OH- and H-passivated Si(100)-2×1 with one of each per dimer, lined up on opposite sides of the dimer row, reaction O-H* + SiH(NMe2)3 → O-SiH(NMe2)2* + HNMe2 (first ligand exchange), calculated in a cell of 1.18 square nanometers; HSE06-D3(BJ)//r2SCAN+rVV10 (remark: its k-points omit Γ, so the gap may be too wide); lowest unoccupied orbital energy of the slab on the vacuum scale after the step, once any gaseous product has left: -2.80 eV